Pd at the Σ13 (431)[1̄11] symmetric tilt grain boundary in fcc Cu (most favorable segregation site, 1 solute per 0.98 nm²) was studied in r2SCAN, where its nearest Cu neighbor distance of the Pd solute equals 2.55 Å, its q_Bader of the Pd solute equals -0.31 e and its V_Vor(Pd solute) equals 14.3 Å^3.